{"compound": "Ta2MoO8", "space_group": "Cmm2", "method": "HSE12", "computed bandgap [eV]": 2.8}
{"compound": "Ba4Ge3O10", "space_group": "I4/mmm", "method": "HSE06", "computed bandgap [eV]": 2.0}
{"compound": "CaGaMgSr", "space_group": "#216", "method": "AM05", "computed bandgap [eV]": 0.0}
{"compound": "Cd2SnTe2Se2", "space_group": "P2", "system": "at 6 GPa", "method": "r2SCAN", "computed bandgap [eV]": 0.5}
{"compound": "cuprite Cu2O", "system": "+0.75% uniaxial deformation along [111]", "method": "HSE06", "computed bandgap [eV]": 2.1, "measured": "unstrained Cu2O (Pn-3m): band gap 2.1 eV (298 K)"}
{"compound": "Ag2Au", "space_group": "#63", "system": "cell parameters taken from Ag2In", "method": "PBEsol", "computed bandgap [eV]": 0.0}
{"compound": "Sr2Ge", "space_group": "Fm-3m", "system": "-0.5% uniaxial strain along [111]", "method": "MN12-SX", "computed bandgap [eV]": 0.8}
{"compound": "Sr2PbSnO6", "space_group": "P21/c", "system": "at 8 GPa", "method": "HSE06", "computed bandgap [eV]": 2.8}